formula & space group & system & theory & result \\
\hline
ordered Sn₀.₅Si₀.₅O₂ & P2 & -1% uniaxial strain parallel to [010] & HSE06@PBE & computed band gap Eg 4.04 eV \\
ordered Ge₀.₅Sn₀.₅O₂ & P2₁ & - & GGA-PBE & heat of formation -1.45 eV per atom \\